Simulation summary

(010)-oriented monoclinic Ca₆S₅ surface (space group C2/m), 11.9 Å thick | HISS | computed band-gap energy: 1.56 eV
In₃Au₄Pd₂, (001)-oriented film, roughly 8 angstroms thick, using the ordered phase's crystallographic axes, outermost indium atoms replaced by silver | GGA-PBEsol | computed band-gap energy: 0.00 eV